Computed values

hexagonal W₄AlC₃ (space group P6₃/mmc, no. 194) by MACE-MPA-0 (machine-learned potential) → lowest optical phonon at the zone centre (negative if imaginary) 34.55 cm⁻¹
orthorhombic ordered Hg₀.₅Zn₀.₅Se₀.₅Te₀.₅ (space group Pmm2, no. 25) by PBEsol → lowest optical phonon at the zone centre (negative if imaginary) 28.05 cm⁻¹
trigonal YSc₂N₃ (space group P3̄m1, no. 164), -1.6% biaxial strain parallel to (0001) by MACE-MPA-0+D3(BJ) (machine-learned potential) → lowest optical phonon at the zone centre (negative if imaginary) 157.1 cm⁻¹
tetragonal CoNi₃Ge₈ (space group P4/mmm, no. 123) by SevenNet-l3i5 (machine-learned potential) → lowest optical phonon at the zone centre (negative if imaginary) 41.45 cm⁻¹
zirconium ditelluride, two-dimensional crystal by PBE → lowest optical phonon at the zone centre (negative if imaginary) 96.87 cm⁻¹
Hf6CN5 (space group C2/m) by PET-OMAD-S (machine-learned potential) → lowest optical phonon at the zone centre (negative if imaginary) 123.7 cm⁻¹
L10 PtZn, -3.6% biaxial strain parallel to (001) by PBE → lowest optical phonon at the zone centre (negative if imaginary) 139.8 cm⁻¹
trigonal MgCdPI (space group P3m1, no. 156), biaxially strained by +1% in the (0001) plane, cell otherwise fixed by PBEsol+D3(BJ) → lowest optical phonon at the zone centre (negative if imaginary) 31.64 cm⁻¹
tetragonal NaZn₂Al₂ (space group I4/mmm, no. 139) by PET-OMat-S (machine-learned potential) → lowest optical phonon at the zone centre (negative if imaginary) 94.72 cm⁻¹
CsScPBr (space group R3m) by MACE-MPA-0 (machine-learned potential) → lowest optical phonon at the zone centre (negative if imaginary) 52.29 cm⁻¹
β′-MgAg, -1.5% biaxial strain parallel to (001) by PET-OMAD-S (machine-learned potential) → lowest optical phonon at the zone centre (negative if imaginary) 210.9 cm⁻¹
SnBrI, sheet by PBEsol → lowest optical phonon at the zone centre (negative if imaginary) 66.27 cm⁻¹